Computed values

Q: What does scalar-relativistic PBE0 give for the N + Te system (two neutral atoms in free space) (pair energy minus the sum of the isolated-atom energies, lowest state found) (remark: not checked against measurements)?
A: The interaction potential at an internuclear distance of 1 Å is 66.19 eV, the interaction potential at an internuclear distance of 1.1 Å is 39.95 eV, the interaction potential at an internuclear distance of 1.2 Å is 22.69 eV, the interaction potential at an internuclear distance of 1.3 Å is 11.73 eV, the interaction potential at an internuclear distance of 1.4 Å is 4.979 eV and the interaction potential at an internuclear distance of 1.5 Å is 0.986 eV.

Task: estimate the r2SCAN result for boundary diffusion of Cu in hcp Ru along the (112̄1)[11̄00] symmetric tilt boundary (remark: this method missed its lab check).
Answer: diffusion barrier of the Cu_RuV_Ru pair along [11̄00] 1.39 eV and diffusion barrier of the Cu_RuV_Ru pair along [112̄6̄] 1.39 eV

Q: What does HSE06 give for P21/c Hf₀.₂₅Zr₀.₇₅O₂ with 3.12% of the cations replaced by Sr, charge-balanced by O vacancies at 1.56% site concentration (cell and ions relaxed to zero stress, single Zr₂₄Hf₇SrO₆₃ SQS cell) (remark: not checked against measurements)?
A: The one third of the trace of the optical dielectric tensor is 4.40.

Task: estimate the HSE06 result for an O vacancy near the interface of amorphous Hf0.5Zr0.5O2 on amorphous SiO2 (2.7 Å into the amorphous Hf0.5Zr0.5O2 from interface 1, at a site bonded to 2 Hf + 1 Zr) (remark: one site in one model).
Answer: integrated spin density in charge state 0 0.00 Bohr magnetons and shortest Hf-Hf distance across the vacancy in charge state 0 3.41 Å

Q: What does HSE06-D3(BJ)//r2SCAN+rVV10 give for the reaction Ge-H* + HfCl4 → Ge-HfCl3* + HCl (ligand exchange on a hydrogen-ended surface) on H-capped Ge(111) surface, one H per top-layer Ge atom (surface cell area 1.25 nm²) (remark: not checked against measurements)?
A: The Ea (relative to the adsorbed state) is 1.74 eV, the transition-state energy relative to the separated reactants is 1.08 eV, the Ea,rev (from adsorbed products) is 0.39 eV and the maximum uphill energy along the full pathway through desorption, from any state to any later one is 1.74 eV.

Task: estimate the rev-vdW-DF2 result for the band of the O-H stretch of hydrogen-bonded OH bonded to Si (the higher in wavenumber of 2 such; one mode per cell) at the reacting site before the step O-Hf(C5H5)(NMe2)2* → O-HfH(C5H5)(NMe2)* + MeN=CH2 (earlier: HfCp(NMe2)3 binds at O-H and loses NMe2 as HNMe2) on hydroxylated (101) face of α-cristobalite SiO₂ with 4.9 OH nm⁻² present as single silanols (1.6 nm² supercell) (remark: not checked against measurements).
Answer: out-of-plane IR intensity per cell 17 km/mol

Q: What does r2SCAN+rVV10 give for the reaction Si-CH3 + CH3OH → Si-OCH3 + CH4 of one molecule with one Si-CH3 bond in hydrogenated amorphous silicon carbonitride (SiCN:H) with 39% H (modelled as Si36N22C28H54) (at one 1.86 Å bond picked for a low product, with the attacked Si bonded to 1 H, 2 N and 1 C, and the leaving C to 3 H and 1 Si at angles of 105°, 107° and 120° to the bond, in the product) (remark: the glass is a bond-switching model)?
A: The distance between the attacked Si and the O of the molecule is 1.63 Å.

Task: estimate the B2GP-PLYP-D3(BJ)//ωB97X-D3(BJ) result for the gas-phase dissociative ionization e⁻ + VOBr2 → VBr2⁺ + O + 2 e⁻ (remark: not checked against measurements).
Answer: thermodynamic threshold (T = 0 K) 15.03 eV

Q: What does optB88-vdW//rev-vdW-DF2 give for the reaction Hf(N(CH3)2)* → Hf* + N(CH3)2* on Si-terminated HfSi(210) (axes b < c < a) (remark: the same calculation in rev-vdW-DF2 missed its lab check)?
A: The reaction barrier measured from the adsorbed reactant is 1.45 eV.

Task: estimate the r2SCAN on HSE06 geometries result for F on C's site next to N on C's site in 4H-SiC (P63mc) (4H polytype, charge -1, spin 1/2, on the hexagonal site of C and the quasi-cubic site of C, about C1 symmetry, nucleus: Si with 3 C at 1.88 to 1.96 Å and 1 F at 2.01 Å, with the most spin) (remark: the isotropic part lacks core polarization).
Answer: isotropic part of the ²⁹Si hyperfine tensor -358 MHz and ²⁹Si anisotropic HFCC A_aniso (A∥ = A_iso + 2A_aniso) -28.4 MHz

Q: What does BEEF-vdW on rescaled rev-vdW-DF2 geometries give for B in place of one Ti atom 2.2 Å below the TiN(100) surface (B moves off-site on relaxation) (remark: the same calculation in rev-vdW-DF2 missed its lab check on pure metals; run without spin, though it may be magnetic)?
A: The formation energy of substitutional B at the Ti site relative to BH₃(g) − 3/2 H₂(g) and Ti(s) is 3.05 eV.

Task: estimate the r2SCAN+rVV10 with PBEsol's Born charges and ε∞ result for Zn-doped rutile TiO₂ with 1 Zn replacing Ti and 1 O vacancy per 16 formula units (most stable configuration found, fully relaxed cell, monoclinic Cm, parent rutile axes with a ≤ b, monodomain, constant strain, T = 0 K) (remark: this method missed its lab check; the cell is polar, so this may be a frozen ferroelectric's response; undoped rutile TiO2 comes out much too soft).
Answer: minimum principal static relative permittivity 117, intermediate principal value of the static permittivity tensor 253 and maximum principal static relative permittivity 392

Q: What does r2SCAN on r2SCAN+rVV10 geometries give for an N atom (bonded to N, and to Ir of the surface) of intact adsorbed N2O on pristine Ir(111) (adsorbed at an areal density of 0.98/nm²) (remark: at best metastable, as a reacted form is lower)?
A: The Bader atomic charge q(N) in the electronic ground state is -0.30 e, the Bader charge of N with the core hole (hole charge included) is -0.68 e and the number of electrons gained by the adsorbate on core-hole formation from Bader analysis, which overestimates the charge transfer is 0.88.

Q: What does r2SCAN give for amorphous InGaZnO with metal composition In:Ga:Zn = 2:1:3 in atomic ratio (remark: a learned potential made the glass)?
A: The fraction of indium atoms in 4-fold coordination is 4 %, the fraction of indium atoms in 5-fold coordination is 41 %, the fraction of indium atoms in 6-fold coordination is 55 % and the fraction of indium atoms in 7-fold coordination is 1 %.

Task: estimate the harmonic transition-state theory on optB88-vdW//rev-vdW-DF2 result for H transfer from adsorbed CH₃OH to adsorbed acac, giving Hacac* + CH₃O*, on Rh(111) (Hacac: acetylacetone (enol), acac: acetylacetonate) (remark: the same calculation in rev-vdW-DF2 missed its lab check on barriers).
Answer: log10 of the backward rate constant in site⁻¹ s⁻¹ at 300 °C and unit coverages 10.6

Q: What does optB88-vdW//rev-vdW-DF2 give for AlHF* on Al/Co-terminated CoAl(110) (remark: the same calculation in rev-vdW-DF2 missed its lab check)?
A: The E_form (ref. Al(s), HF(g)) is -3.43 eV.